DFT results

crystal	case	functional	remark	result
bare Ru(0001)	reaction RuO4 → RuO3* + O* at a full inhibitor layer of 1,2,4-triazole (bound by triazole → C2H3N3*; 3.8 per nm²), 1.57 nm² cell	optB88-vdW//r2SCAN+rVV10	not checked against measurements	ΔE_rxn (separated reactants → adsorbed products) -1.97 eV
elementary step SiClF3* + * → SiF3* + Cl* on Mo3Si(110) with Si termination	-	optB88-vdW//rev-vdW-DF2	not checked against measurements	reaction energy relative to isolated adsorbed species, without coadsorbate interactions -0.72 eV
amorphous 1:1:4 indium-gallium-zinc oxide	Zn atom (bonded to 5 O at 1.97 to 2.36 Å), defect-free, melt-quenched sample 4	LAK on r2SCAN geometries	such values missed their lab check; a learned potential made the glass	C_Q(⁶⁷Zn) 27.3 MHz
GaN(10-10), with one NH2 on each top Ga and one H on each top N	etch step *NH + HCl(g) → Cl (on 1 Ga) + *NH-H (HCl splitting its H-Cl bond), 0.99 nm² cell	HSE06-D3(BJ)//r2SCAN+rVV10	-	calculated band gap of the thin slab before the reaction step, including surface states 3.57 eV; highest occupied level of the slab relative to the vacuum level before reaction -5.74 eV; position of the slab's lowest empty level prior to reaction, with the vacuum level set to zero -2.17 eV; calculated gap between the highest occupied and lowest unoccupied levels of the thin slab with adsorbed products, including surface states 3.58 eV